- C₁₂H₂₄CaCl₂N₆O₇ in #5: r2SCAN r2SCAN gap without the coupling 4.94 eV
- Ba₈Sb₅I in #82: r2SCAN r2SCAN gap without the coupling 1.26 eV
- SrHgGa2Cl8 in R-3: r2SCAN r2SCAN gap without the coupling 2.91 eV
- CaThBr₆ in #51: r2SCAN r2SCAN gap without the coupling 2.61 eV
- PdSe₂Br₆ in #2: r2SCAN r2SCAN gap without the coupling 1.40 eV
- Ra₂LaSbO₆ in #225: r2SCAN r2SCAN gap without the coupling 4.62 eV
- Ba2ZnN2 in I4/mmm: r2SCAN r2SCAN gap without the coupling 0.73 eV
- Ba₂LaGaSe₅ in #36: r2SCAN r2SCAN gap without the coupling 1.28 eV
- Ag₂GaBO₄ in #82: r2SCAN r2SCAN gap without the coupling 0.91 eV
- Lu₂ZrO₅ in #63: r2SCAN r2SCAN gap without the coupling 4.54 eV
- Na₂Zn₂O₃ in #14: r2SCAN r2SCAN gap without the coupling 1.57 eV
- CsYSiS4 in P21: r2SCAN r2SCAN gap without the coupling 3.25 eV; vs measured: CsYSiS4 (orthorhombic): band gap = 3.8 eV
- C₁₄H₆Ag₂N₂O₁₀U in #2: r2SCAN r2SCAN gap without the coupling 1.74 eV
- Cs₂SrPa₂S₇ in #139: r2SCAN r2SCAN gap without the coupling 1.62 eV
- beta-KrF₂ in #136: r2SCAN r2SCAN gap without the coupling 3.28 eV
- C₇H₂ClF₃O₂ in #14: r2SCAN r2SCAN gap without the coupling 3.14 eV
- RbLaCdTe₃ in #63: r2SCAN r2SCAN gap without the coupling 2.10 eV
- KAuZrS₃ in #11: r2SCAN r2SCAN gap without the coupling 0.48 eV
- Rb₂PbCe₂S₆ in #12: r2SCAN r2SCAN gap without the coupling 1.06 eV
- RbKZrF6 in P-31c: r2SCAN r2SCAN gap without the coupling 7.71 eV
- RbV₂O₆H in #15: r2SCAN r2SCAN gap without the coupling 3.53 eV
- Li₂SrSiS₄ in #121: r2SCAN r2SCAN gap without the coupling 3.19 eV; vs measured: band gap = 3.94 eV (tetragonal)
- RbMg4AsP2 in P4/mmm: r2SCAN r2SCAN gap without the coupling 1.47 eV
- Ba₂TiGe₂O₈ in #100: r2SCAN r2SCAN gap without the coupling 4.50 eV